Ge(100)-(2×1), with one H on each dimer atom, reaction Ge-H* + SiCl4 → Ge-Cl* + SiHCl3 (ligand's swap with surface hydrogen), 1.28 nm² cell / HSE06-D3(BJ)//r2SCAN+rVV10 (remark: not checked against measurements) / adsorption energy of the reactant before it reacts (negative values mean binding): -0.50 eV / energy of the separated products relative to the separated reactants: 0.01 eV / reaction energy to the adsorbed product state, referenced to the separated reactants, before desorption: -0.42 eV / E_des of the gaseous product: 0.43 eV
ZnMgO2 (space group Pmc2_1, #26), Cu-for-Mg substitution (CuMg), chemically ordered alloy / r2SCAN with HSE06 band edges (remark: such peaks were too low in GaN; this method missed its lab check on levels) / PL peak position for radiative electron capture by the +1 charge state: 1.89 eV
hydroxylated monoclinic HfO2(-111) surface (2.3 terminal OH/nm², 2.3 bridging OH/nm²), Sn atom (in C4H13N2OSn; bonded to 2 N and O, and to 2 O of the surface) of the adsorbed product of the step O-Sn(NMe2)3* + H2O → O-Sn(NMe2)2(OH)* + HNMe2 (earlier: Sn(NMe2)4 binds at O-H and loses NMe2 as HNMe2), coverage = 0.76/nm2 / r2SCAN ΔSCF on r2SCAN+rVV10 geometries (remark: not checked against measurements; the product may have lower forms) / ΔE_B(Sn 3d5/2) relative to Sn bonded to 4 N in gas-phase TDMASn: 0.17 eV / initial-state part of the Sn 3d5/2 shift (relative to Sn bonded to 4 N in gaseous Sn(NMe2)4): 1.04 eV / final-state (screening) part of the Sn 3d5/2 shift (relative to Sn bonded to 4 N in gaseous Sn(NMe2)4): -0.87 eV
one F atom on free-standing monolayer 1H-WSe2 with two Se vacancies, one in each face and as close as they can be / transition-state theory on rev-vdW-DF2 on r2SCAN+rVV10 geometries (remark: not checked against measurements; bonds of the sheet break open; only between two bound sites, not for getting free; leaving the opening costs more; rough, by a factor of ten or more; no tunnelling) / log10 of the rate constant in s⁻¹ for crossing the barrier through the sheet from the landing site at 25 °C: -23.3 / log10 of the rate constant in s⁻¹ for crossing the barrier through the sheet from the landing site at 400 °C: -3.1
wet-chemical oxidation of the Si-H bond of Si(OH)3-H by H2O2 with added HCl in aqueous solution, 1 mol dm⁻³ preassociated etchant, 3 further water molecules treated explicitly, oxidation in more than one elementary step / ωB97M-V/C-PCM//B3LYP-D4 (remark: this method missed its lab check; the change with temperature is unreliable) / per-bond log10 TST rate (rate in s⁻¹) for 1 M preassociated etchant at T = 80 °C: -4.3
amorphous In-Ga-Zn-O (In:Ga:Zn = 2:1:3), In atom (with a share of the trapped electrons; neighbours O at 2.08, 2.12 and 2.31 Å; nearest metal Zn at 2.61 Å; 1.79 Å from the defect) at an O vacancy holding one H (charge -1; as H on metal; the missing O was bonded to 2 In and 2 Zn; nearest metals Zn at 1.7 Å, In at 1.8 Å, Zn at 2.0 Å, In at 2.4 Å and In at 3.5 Å) / r2SCAN ΔSCF (remark: not checked against measurements; a learned potential made the glass; it may ionize in a larger cell; metals trap two of the electrons, and in HSE06 such forms are almost never as stable as charge +1; without the cell's charged background, about 0.2 eV higher per unit of positive charge) / In 3d core-level binding energy shift relative to the In average in the defect-free film: -0.65 eV
niobium disilicide (space group P6_222, #180), vacancy-mediated Be diffusion, replacing silicon, with a silicon-site vacancy as its partner / RPBE on r2SCAN geometries (remark: not checked against measurements) / vacancy–solute binding energy, positive for attraction: -0.07 eV
tetragonal strontium titanium trioxide, Pt-for-Ti substitution (PtTi), charge -1, spin 1/2, about C1 symmetry, nucleus: Pt with 6 O at 2.00 to 2.17 Å, part of the defect and with the most spin / DD-PBE0 on HSE06 geometries (remark: transition-metal guests' couplings missed their lab check; much of the isotropic part may be the PAW potential's error; some of the distortion may be the host's own; the orbital term is left out, and may be large) / ¹⁹⁵Pt isotropic hyperfine constant: -120 MHz
polar orthorhombic (Pca21) HfO2 with Gd on 6.25% of the cation sites and compensating vacancies on 1.56% of the O sites, (111) film at 0% biaxial strain, one quasi-random Hf30Gd2O63 cell, uniform polarization reversal with oxygen crossing the cation planes, through Pbcm / r2SCAN (remark: not checked against measurements) / ferroelectric switching energy barrier: 171.5 meV per formula unit / total energy change on polarization reversal with the dopant configuration frozen: 4.0 meV per formula unit / ½ΔP on switching, c-axis component: 68.2 μC cm⁻²
β-trisilicon tetranitride, H–Si complex (H_i–Si_N), N site with 3 Si ligands, mean bond length 1.74 Å, net spin moment 1 μB when the charge is -1 and 0 μB when it is -2, metastable geometry at charge -1 / HSE06 + one-dimensional multiphonon theory (remark: one charge is never the lowest (negative U); the pair isn't bound at some charges; from an extrapolated curve; other routes probably dominate; such values missed their lab check badly, and real capture can be far faster) / direct NMP hole capture cross section, 300 K, charge state -2: 7e-24 cm² / direct NMP hole capture cross section, 150 K, charge state -2: 5e-24 cm² / direct NMP hole capture cross section, 450 K, charge state -2: 2e-23 cm² / hole capture coefficient C_p at 300 K by direct multiphonon capture, initial charge state -2: 8e-17 cm³/s / activation energy of the hole capture cross section near 300 K for charge state -2: 0.04 eV
F/Rh(100), 1.7 × 10¹⁴ F atoms/cm², lowest-energy position / rev-vdW-DF2 (remark: this method missed its lab check on pure metals) / adsorption energy of F from gaseous HF with release of ½ H2(g), negative for exothermic adsorption: -0.22 eV
nickel monoaluminide (space group Pm-3m, #221), random substitution of aluminum by tungsten, 24% of Al sites, equivalent to 11.8 per 100 total lattice sites / PBEsol / D_calc: 8.41 g/cm³ / volume change relative to the perfect crystal with the same number of lattice sites (uncertainty at least 0.5 percentage points): 3.7 %